Simulation summary

| Crystal | Symmetry | Case | Method | Remark | Result |
|---|---|---|---|---|---|
| SrAlGaS4 | I222, no. 23 | - | LMBJ | doubtful | directional harmonic mean hole mass ⟨1/m_h*⟩⁻¹ 1.076 mₑ |
| Al3N2Sb | P3m1, no. 156 | - | r²SCAN | - | lowest zone-centre optic mode frequency (negative when imaginary) -28.59 cm^-1 |
| Al5P2Sb2As | P1, no. 1 | - | vdW-DF-C09 | - | mixing enthalpy with respect to C2 Al5P2As3 and C2 Al5P2Sb3 7.797 meV per atom |
| Cs4CuAu2Ag | Pmm2, no. 25 | - | GGA-PBEsol | - | V/N 38.6 Å³/atom |
| SrZn3Ag2 | P6/mmm | - | AM05 | - | enthalpy of formation -0.19 eV/atom |
| YZrTi2P2 | I4mm, no. 107 | lattice fixed to that of ScZrTi2P2 | r²SCAN | without LO-TO splitting | ω_max(Γ) 374 cm^-1 |
| PdAuNiSn | P3m1, no. 156 | lattice fixed to that of InAuNiSn | SCAN | - | calculated band gap 0.00 eV |
| TaRh2Al | P4/mmm, no. 123 | - | HISS | - | calculated band gap 0.00 eV |
| InGa5NP4As | R3 | - | HSE06 | - | directional harmonic mean hole mass ⟨1/m_h*⟩⁻¹ 0.267 mₑ; mixing enthalpy with respect to R3 In6NP4As and R3 Ga6NP4As 2.814 meV per atom |
| RbAgTe | P63/mmc | - | GGA-PBEsol | - | lowest zone-centre optic mode frequency (negative when imaginary) 34.87 cm^-1 |
| NbZn | P21/m, no. 11 | - | GGA-PBEsol | - | V/N 15.6 Å³/atom |
| RbNaCdTe2 | I-4m2, no. 119 | - | vdW-DF-cx | - | V/N 34.1 Å³/atom |
| seleninyl fluoride | P21/m, no. 11 | - | PET-OMat-S+D3(BJ) (machine-learned potential) | - | lowest zone-centre optic mode frequency (negative when imaginary) 41.78 cm^-1 |
| Ge5C3 | Cm | -1% biaxial strain in the (001) plane | optB88-vdW | - | electronic DOS in a window of about ±0.2 eV centered on the Fermi energy 0.119 states/eV per atom |
| HfTi3CN3 | Pm-3m, no. 221 | - | HSE03 | - | V/N 10.1 Å³/atom |
| In2GaP2Sb | Cm | - | PET-OMat-S (machine-learned potential) | - | arithmetic mean of the Voigt and Reuss shear moduli 28.48 GPa; VRH Young's modulus 72.38 GPa; ν_H 0.271; calculated Vickers hardness (empirical relation) 4.301 GPa; v_L (polycrystal) 4.305 km/s; polycrystalline transverse sound velocity 2.414 km/s |